Simulation summary

Crystal & Space group & Case & Theory & Remark & Formation energy from the elements [eV/atom] & lab value \\
\hline
In4NP2As & P3m1 & - & PET-MAD-S 1.6 (machine-learned potential) & - & -0.16 & - \\
ordered Ge1.5SnSi0.5N4 & Pm & - & PET-MAD-S 1.6 (machine-learned potential) & - & -0.16 & - \\
VW2AlC2 & P6_3/mmc & - & DFT-r2SCAN & - & -0.24 & - \\
Pd2AuCoSn4 & P-3m1 & - & mBEEF & - & -0.38 & - \\
BaSrCuO2F2 & Cmcm & - & SevenNet-0 (machine-learned potential) & - & -2.59 & - \\
Fe2PtB2 & P4/mbm & - & DFT-HSE06 & doubtful: it includes the strain energy of another functional's geometry & -0.12 & - \\
InGa6Sb3As4 & R3m & - & SevenNet-l3i5 (machine-learned potential) & - & -0.21 & - \\
GdAu2Li & Fm-3m & - & DFT-r2SCAN & - & -0.70 & - \\
tin selenide (SnSe) & P-6m2 & - & DFT (LDA) & - & -0.31 & SnSe (Pnma): formation enthalpy = -21.7 kcal/mol (298 K, hot-zone calorimetry) \\
Cu2HfSSe2 & C2/m & - & DFT-r2SCAN & - & -0.93 & - \\
Fe5Sn & C2/m & spins ferromagnetic & DFT-PBEsol & - & 0.03 & - \\
ordered ScTe0.5S0.5 & P4/mmm & - & DFT (LDA) & - & -1.51 & - \\
Ti2AuAg & I4/mmm & - & RPA@r²SCAN & - & -0.11 & - \\
CAtN & R3m & - & DFT (LDA) & - & 0.55 & - \\
AgSn2Se3 & C2/m & atomic ordering with C2/m symmetry & DFT-r2SCAN & - & -0.34 & - \\
KSnTa2O6 & Fm-3m & - & DFT-HSE06 & doubtful: it includes the strain energy of another functional's geometry & -2.36 & - \\
Sc2Ru6B & Fm-3m & - & PET-MAD-S 1.6 (machine-learned potential) & - & -0.26 & - \\
Mo2CrMn & Fm-3m & - & DFT-r2SCAN & - & 0.26 & - \\
ordered NbBr3.5Cl0.5 & Cm & - & rVV10 & - & -1.25 & - \\
ordered Cs2SeTe0.5S1.5 & Cc & ordered P1 structure with 62% unlike-atom pairs & DFT-HSE06 & doubtful: a label or description may not fit the structure that was computed & -0.87 & - \\
CrNiCo4Al2 & R-3m & - & optB88-vdW & doubtful: it includes the strain energy of another functional's geometry & -0.24 & - \\
Ti2CrRu & Fm-3m & - & WC & doubtful: it includes the strain energy of another functional's geometry & -0.33 & - \\
BaSr2Bi2O6 & I4/mmm & - & SCAN+rVV10 & doubtful: it includes the strain energy of another functional's geometry & -2.17 & - \\
Na2LiAu3C6 & R32 & - & DFT (LDA) & - & 0.51 & - \\